With PET-MAD-S 1.6 (machine-learned potential), we obtain for cubic gallium(III) nitride a bulk modulus of 189 GPa. In the lab, GaN (wurtzite, P63mc) shows a bulk modulus of 204 GPa.

Calculations on E-phase TiNiSi with r²SCAN yield a density of states within about 0.4 eV of the Fermi level of 0.463 states/eV per atom.